GeSi₂ [#164], C replacing Ge, 1 in every 8 substituted
functional: PBE
substitution energy: 1.75 eV

Zr₂VN₃ [#164], Sn replacing Zr, with 25% tin
functional: LAK
remark: doubtful
density of states within about 0.4 eV of the Fermi level: 0.372 states/eV per atom

Ti2MnOs [Fm-3m], Zn substituting for Mn, 1 in 8
functional: PBE
density of states within about 0.4 eV of the Fermi level: 0.676 states/eV per atom
spin polarisation near the Fermi level: -22.13 %
largest spin moment on one atom: 0.481 μB

hcp Cd [P63/mmc], (0001) surface, 10.6 Å film
functional: PBE
remark: doubtful: the k-mesh, or the interpolation on it, may be too coarse
work function: 3.81 eV
experimental value: Cd (P63/mmc): work function = 4.11 eV (approximate, surface-state dependent, photoelectric effect)

BiNbC₂ [#160], two-dimensional crystal, number of layers: 1
functional: optB88-vdW
computed smallest direct gap: 1.743 eV

ordered Mg₀.₅Cd₀.₅S₀.₅Te₀.₁₂₅Se₀.₃₇₅ [#44]
functional: r2SCAN+rVV10
remark: doubtful: it includes the strain energy of another functional's geometry
energy of formation: -1.11 eV per atom

cubic AlP
functional: HSE06
computed widest gap near the Fermi level: 2.416 eV
computed gap between filled and empty levels: 2.416 eV
experimental value: band gap = 2.43 eV (zinc blende, 298 K)

B2 NiMn, (110)-oriented surface, 10.1-Å-thick slab
functional: PBEsol
work function: 4.75 eV

tetragonal SnO, two-dimensional crystal, 3L
functional: LDA
ionization potential: 4.61 eV
experimental value: SnO (P4/nmm): ionisation energy = 4.65 eV (film, p-type, measured in air, photoelectron spectroscopy in air)

TiGeSi [#43], (100)-oriented surface, 6.1-Å-thick slab
functional: PET-OMAD-S (machine-learned potential)
surface energy: 2.00 J/m²

ordered In₀.₇₅Al₀.₂₅P₀.₇₅Sb₀.₁₂₅As₀.₁₂₅ [#8]
functional: LAK
remark: doubtful: it includes the strain energy of another functional's geometry
energy of formation: -0.46 eV per atom

SnHfGeSiO₈ [#47]
functional: PBE
remark: doubtful: the cells may differ in a second way, such as a distortion that only some of them made, so their differences needn't come from the stated change
mean distance from Ge to its 6 nearest neighbours: 1.975 Å
mean distance from Hf to its 6 nearest neighbours: 2.034 Å